Computed values

According to DFT-r2SCAN, a chlorine dopant on a sulfur site (site 1 of 2) in HgZn₅S₄Te₂ [R3, No. 146] (substituted fraction x = 1/8) has a substitution energy of 0.40 eV.

According to optB86b-vdW, a tin dopant on an antimony site (site 2 of 2) in ordered Cs₀.₅Na₀.₅MgSb [P4mm, No. 99] (substituted fraction x = 1/8) (remark: doubtful: it includes the strain energy of another functional's geometry) has a substitution energy of 1.34 eV.

At the DFT (LDA) level, a germanium dopant on a gallium site (next to 3 As and 1 P) in Ga₂AlPAs₂ [C2, No. 5] (substituted fraction x = 1/12) (remark: doubtful: it includes the strain energy of another functional's geometry) shows a substitution energy of 1.38 eV.

At the DFT-HSE06 level, Ge substituting for In in Sc3In2Al [P4/mmm] (1 in 8) shows a substitution energy of 0.04 eV.

At the r²SCAN+rVV10 level, a potassium dopant on a rubidium site in RbBS₃ [P2₁/c, No. 14] (substituted fraction x = 1/8) (remark: doubtful: it includes the strain energy of another functional's geometry) shows a substitution energy of 0.15 eV.

At the DFT (LDA) level, a nickel dopant on a cobalt site in MgTaRuCo [F4̄3m, No. 216] (substituted fraction x = 1/8) (remark: doubtful: it includes the strain energy of another functional's geometry) shows a substitution energy of 0.17 eV.

At the DFT-HSE06 level, a gallium dopant on a palladium site (site 2 of 2) in Na₂Pd₃O₄ [Immm, No. 71] (substituted fraction x = 1/12) (remark: doubtful: it includes the strain energy of another functional's geometry) shows a substitution energy of -0.77 eV.

According to DFT-r2SCAN, a calcium dopant on a magnesium site in MgZr₉In₂ [P4/mmm, No. 123] (substituted fraction x = 1/4) has a substitution energy of 1.78 eV.

At the DFT (LDA) level, Ga substituting for Sn (site 4 of 6) in AuCuInSn3 [P3m1] (1 in 18) (remark: doubtful: it includes the strain energy of another functional's geometry) shows a substitution energy of -0.03 eV.

At the WC level, a tantalum dopant on a tungsten site in WN₂ [Fd3̄m, No. 227] (substituted fraction x = 1/8) shows a substitution energy of -0.22 eV.

At the SevenNet-0 (machine-learned potential) level, a gold dopant on an iron site in L12 Fe₃Pt [Pm3̄m, No. 221] (substituted fraction x = 1/24) shows a substitution energy of 1.61 eV.

At the MACE-MPA-0 (machine-learned potential) level, an arsenic dopant on an oxygen site (site 2 of 6) in Sc₃ZrO₆ [P2₁/m, No. 11] (substituted fraction x = 1/24) shows a substitution energy of 7.53 eV.

According to SevenNet-0 (machine-learned potential), a potassium dopant on a calcium site in CaCu₂O₃ [Pmmn, No. 59] (substituted fraction x = 1/8) has a substitution energy of 3.44 eV.

At the DFT (LDA) level, an indium dopant on a tin site in Ca₂SnO₄ [Imma, No. 74] (substituted fraction x = 1/4) (remark: doubtful: it includes the strain energy of another functional's geometry) shows a substitution energy of 2.64 eV.

According to DFT-r2SCAN, an oxygen dopant on a nitrogen site in pyrite-type GeN₂ (substituted fraction x = 1/16) has a substitution energy of -0.84 eV.

According to r²SCAN+SOC, a boron dopant on a carbon site (site 1 of 3) in Ti₄MoC₅ [R3̄m, No. 166] (substituted fraction x = 1/20) has a substitution energy of 1.30 eV.

At the DFT-PBEsol level, a chlorine dopant on a bromine site in EuBrI [Pnma, No. 62] (substituted fraction x = 1/8) shows a substitution energy of -0.40 eV.

According to r²SCAN+D3(BJ), a nitrogen dopant on an oxygen site (site 1 of 4) in CdSn₃O₄ [P2₁/m, No. 11] (substituted fraction x = 1/16) has a substitution energy of 4.00 eV.

According to DFT-r2SCAN, B substituting for C (next to 4 Ge) in SnGe5C2 [Cm] (1 in 8) has a substitution energy of -1.28 eV.

At the DFT-r2SCAN level, Pb substituting for P in Mg2PN3 [Cmc21] (1 in 8) shows a substitution energy of 8.22 eV.

According to DFT-PBEsol, a vanadium dopant on a chromium site in C40 CrSi₂ (substituted fraction x = 1/9) has a substitution energy of -0.27 eV.

According to optB88-vdW, a nickel dopant on a zinc site in SrPtZn [P6̄m2, No. 187] (substituted fraction x = 1/8) (remark: doubtful: it includes the strain energy of another functional's geometry) has a substitution energy of 0.71 eV.

According to rev-vdW-DF2, a germanium dopant on a silicon site in MgRuRhSi [F4̄3m, No. 216] (substituted fraction x = 1/8) (remark: doubtful: it includes the strain energy of another functional's geometry) has a substitution energy of 0.80 eV.

At the DFT-PBEsol level, Pd substituting for Au (next to 5 Au, 1 Cu and 5 In) in Au6CuIn3 [R-3] (1 in 24) shows a substitution energy of -0.46 eV.